crystal, space group, theory, formation energy [eV/atom]
Cr8B3C, "P422, #89", r²SCAN-L, -0.20